Calculated properties

Au(111) (clean surface), ordered monolayer of the carboxylic acid C7H6O2 (R-COOH → RCOO* + ½ H2, R = phenyl), 3.43 molecules/nm², 1 per cell
functional: r2SCAN+rVV10 on rev-vdW-DF2 geometries
remark: this kind of calculation missed its lab check; such changes were mostly too negative; without the herringbone reconstruction
change in work function on coating: -0.89 eV

Si0.5Ge0.5(100)-(2×1):H (one H per dimer atom), etch step (*Ge)2(*GeH)Si(OH) + H2O(g) → (*Ge)2Si(OH)2 + *GeH2 (H2O breaking the Si-Ge dimer bond), attack on the 2.46 Å bond of the Si with pre-reaction bonds to O (1.66 Å) and Ge (2.39, 2.39, 2.46 Å), in a cell of 1.22 nm²
functional: RPBE//r2SCAN+rVV10
remark: r2SCAN+rVV10 missed its lab check on barriers; one random arrangement of the alloy
activation barrier (from the adsorbed state): 1.42 eV